DFT results

crystal & system & method & remark & E$_{seg}$ at the most stable segregation site, relative to a substitutional site in bulk Al$_{3}$Sc (negative if bound) [eV] \\
\hline
substitutional Cu on the Al sublattice at the Σ3 (112)/[1-10] STGB in L1_2 Al$_{3}$Sc & one solute atom per 1.64 nm² & GGA-PBEsol & not checked against measurements & -0.05 \\